Within DFT-PBEsol, MgSc2O4 [Cmcm] is found to have a formation energy from the elements of -3.28 eV/atom.